DFT results

ScMgPtIn [F-43m] by DFT (r2SCAN) (remark: metallic, and in good metals electrons carry most of the heat) => B/G ratio 3.31, longitudinal speed of sound 4.07 km s⁻¹, transverse acoustic velocity 1.89 km s⁻¹, vm 2.13 km s⁻¹, Debye temperature 238 K, lower limit of lattice thermal conductivity 0.62 W/m·K
tetragonal O6Pb2TiZr [P4mm, tetragonal] by DFT (r2SCAN) => B/G ratio 2.28, longitudinal speed of sound 4.67 km s⁻¹, transverse acoustic velocity 2.46 km s⁻¹, vm 2.75 km s⁻¹, Debye temperature 341 K, lower limit of lattice thermal conductivity 0.93 W/m·K
orthorhombic MnTiV2 [Immm, orthorhombic] by DFT (r2SCAN) (remark: metallic, and in good metals electrons carry most of the heat) => B/G ratio 3.98, longitudinal speed of sound 6.28 km s⁻¹, transverse acoustic velocity 2.73 km s⁻¹, vm 3.08 km s⁻¹, Debye temperature 388 K, lower limit of lattice thermal conductivity 1.2 W/m·K
Sr2(CN2)I2 [C2/m] by r2SCAN+rVV10 => B/G ratio 2.19, longitudinal speed of sound 2.57 km s⁻¹, transverse acoustic velocity 1.37 km s⁻¹, vm 1.53 km s⁻¹, Debye temperature 151 K, lower limit of lattice thermal conductivity 0.32 W/m·K
cubic Ga5MgO8 [F-43m, cubic] by DFT (r2SCAN) (remark: metallic, and in good metals electrons carry most of the heat) => B/G ratio 2.66, longitudinal speed of sound 7.00 km s⁻¹, transverse acoustic velocity 3.51 km s⁻¹, vm 3.93 km s⁻¹, Debye temperature 532 K, lower limit of lattice thermal conductivity 1.6 W/m·K
tetragonal Al4PdY5 [P4/mmm, tetragonal] by DFT (r2SCAN) (remark: metallic, and in good metals electrons carry most of the heat) => B/G ratio 1.99, longitudinal speed of sound 4.99 km s⁻¹, transverse acoustic velocity 2.74 km s⁻¹, vm 3.05 km s⁻¹, Debye temperature 320 K, lower limit of lattice thermal conductivity 0.72 W/m·K
tetragonal CoIr3V4 [I4/mmm, tetragonal] by DFT (r2SCAN) (remark: metallic, and in good metals electrons carry most of the heat) => B/G ratio 2.20, longitudinal speed of sound 5.52 km s⁻¹, transverse acoustic velocity 2.94 km s⁻¹, vm 3.28 km s⁻¹, Debye temperature 413 K, lower limit of lattice thermal conductivity 1.1 W/m·K
Mg7Pd [R-3m] by DFT (r2SCAN) (remark: metallic, and in good metals electrons carry most of the heat) => B/G ratio 2.12, longitudinal speed of sound 5.35 km s⁻¹, transverse acoustic velocity 2.87 km s⁻¹, vm 3.21 km s⁻¹, Debye temperature 352 K, lower limit of lattice thermal conductivity 0.84 W/m·K
tetragonal AgCu2F8La [I-4, tetragonal] by DFT (r2SCAN) => B/G ratio 2.84, longitudinal speed of sound 3.85 km s⁻¹, transverse acoustic velocity 1.88 km s⁻¹, vm 2.12 km s⁻¹, Debye temperature 263 K, lower limit of lattice thermal conductivity 0.74 W/m·K
orthorhombic BiCa4NSe [Cmcm, orthorhombic] by r2SCAN+rVV10 => B/G ratio 1.46, longitudinal speed of sound 4.76 km s⁻¹, transverse acoustic velocity 2.85 km s⁻¹, vm 3.15 km s⁻¹, Debye temperature 321 K, lower limit of lattice thermal conductivity 0.68 W/m·K
orthorhombic perovskite O3SrTc [Pnma, orthorhombic] by DFT (r2SCAN) => B/G ratio 2.34, longitudinal speed of sound 6.85 km s⁻¹, transverse acoustic velocity 3.57 km s⁻¹, vm 4.00 km s⁻¹, Debye temperature 515 K, lower limit of lattice thermal conductivity 1.5 W/m·K
YCo2P2 [I4/mmm] by DFT (r2SCAN) (remark: metallic, and in good metals electrons carry most of the heat) => B/G ratio 1.41, longitudinal speed of sound 6.82 km s⁻¹, transverse acoustic velocity 4.12 km s⁻¹, vm 4.55 km s⁻¹, Debye temperature 566 K, lower limit of lattice thermal conductivity 1.5 W/m·K